First-principles data

PBEsol gives the band of the Si-O stretch of OH bonded to Si (mixed with the bend of OH bonded to Si; motion of the slab's own bonds; 5 modes per cell) at the reacting site before the step O-H* + RuCp2 → O-Ru(C5H5)* + CpH on Q³ α-cristobalite SiO₂(101) surface (4.9 SiOH nm⁻²) (1.6 nm² surface cell) (remark: not checked against measurements; rough, from few k-points) an IR intensity per cell summed over both in-plane directions of 610 km/mol. rev-vdW-DF2 predicts that the band of the Si-H stretch of SiH bonded to three Si (one mode per cell) at the reacting site before the step H* + H* → H2(g) (at neighbouring atoms of two dimers in one row (Si-H and Sn-H)) on Si(001)-2x1 with a chemisorbed H layer (2.4 nm² surface cell) (remark: not checked against measurements) has an out-of-plane IR intensity per cell of 13 km/mol. r2SCAN+rVV10 gives the band of the Zr-O stretch of O bonded to two Zn and Zr (mixed with the symmetric Zn-O stretch of O bonded to two Zn and Zr; one mode per cell) at the reacting site after the step O-ZrCl3* + H2O → O-ZrCl2(OH)* + HCl (earlier: ZrCl4 binds at O-H and loses Cl as HCl) on OH-terminated amorphous InGaZnO₄ (6.9 OH nm⁻²) (1.2 nm² surface cell) (remark: not checked against measurements; one small patch, and a learned potential made the glass; other bonds also changed, which the equation doesn't show; the product may have lower forms) an out-of-plane IR intensity per cell of 120 km/mol. r2SCAN+rVV10 gives the band of the antisymmetric N-B stretch of BH2 bonded to B and N (2 modes per cell) at the reacting site after the step N-H* + B2H6 → N-B2H5* + H2 on β-Si3N4(0001) with 6.0 NH2 and 6.0 NH per nm² (1.5 nm² cell) (remark: not checked against measurements; the product may have lower forms) an out-of-plane IR intensity per cell of 22 km/mol. rev-vdW-DF2 predicts that the band of the symmetric W-F stretch of F bonded to Ru and W (one mode per cell) at the reacting site before the step WF5* → WF4* + F* (earlier: WF6 dissociates at its bond to F) on Ru(0001) with no preadsorbed species (1.0 nm² surface cell) (remark: not checked against measurements) has an out-of-plane IR intensity per cell of 4.9 km/mol. PBEsol predicts that the band of the rock of CH3 bonded to N (mixed with the antisymmetric N-C stretch of CH3 bonded to N; the lower in wavenumber of 2 such; 3 modes per cell) at the reacting site after the step SiMe3(NMe2) → SiMe3* + NMe2* on bare monoclinic HfO2(-111) (1.3 nm² cell) (remark: not checked against measurements; the product may have lower forms) has an out-of-plane IR intensity per cell of 3.0 km/mol. PBEsol gives the band of the C-O stretch of CO bonded to Ru (the lower in wavenumber of 2 such; one mode per cell) at the reacting site after the step Ru(chd)(CO)3 → Ru(chd)(CO)2* + CO (chd = 1,3-cyclohexadiene) on OH-terminated α-Al₂O₃(0001) with 15.3 bridging OH nm⁻² (1.4 nm² surface cell) (remark: not checked against measurements; the product may have lower forms) an out-of-plane IR intensity per cell of 11 km/mol.